Computed values

NaO3W (C2/m)
functional: DFT-r2SCAN
formation energy: -2.3 eV/atom